Computed values

When substitutional nickel on the gallium site (NiGa) in β-gallium sesquioxide (C2/m, No. 12) (octahedral Ga site, charge -1, 2 unpaired electrons, no free-carrier scattering, 1e20 defects/cm³) is calculated with r2SCAN + T-matrix and Boltzmann transport (remark: this method missed its lab check on dopants that give free carriers; leaves out scattering by the defect's spin or reorientation; the longest shear waves are probably too slow), the average defect scattering rate of 1 THz phonons from mass contrast alone is 0.0020 ns⁻¹.
We ran r2SCAN+rVV10 on Pd_6 on hydroxylated α-Al2O3(0001) (15.3 bridging OH nm⁻²) (lowest-energy non-flat-lying structure) and found that its minimum Pd-Pd interatomic distance in the cluster is 2.55 Å, its shortest adsorbate–O(surface) distance is 2.19 Å, its net Bader charge of the cluster is -0.04 e, its net spin magnetisation of the cluster by Hirshfeld partitioning is 2.0 μB and its adhesion energy of the cluster to the support, without cluster relaxation energy (positive = attractive) is 2.76 eV.
We ran r2SCAN+rVV10 on the Rh(111)/w-Al0.67Sc0.33N(0001)/Rh(111) capacitor in short circuit (8 cation layers thick, ordered alloy with zigzag minority-cation chains, fcc Rh strained to match the film, abrupt interfaces, single domain, layers numbered from the interface the polarization points away from) (remark: not checked against measurements) and found that its out-of-plane polar displacement of cations relative to anions in cation layer 7 is 0.50 Å and its out-of-plane polar displacement of cations relative to anions in cation layer 8 is 0.55 Å.
When the Al/Ir-terminated IrAl(110) surface with adsorbed Al(CH3CH(CH2)CH3)F is calculated with r2SCAN+rVV10//rev-vdW-DF2 (remark: the same calculation in rev-vdW-DF2 missed its lab check), the formation energy referenced to solid Al and gas-phase CH4, HF and H2 is -0.89 eV.